{"compound": "amorphous InGaZnO4", "system": "O atom (bonded to 2 In and 1 Zn at 1.85 to 2.09 Å), defect-free, quenched sample 7", "method": "r²SCAN with semicore states", "remark": "such values missed their lab check; a learned potential made the glass", "¹⁷O quadrupole coupling constant (C_Q) [MHz]": 3.61}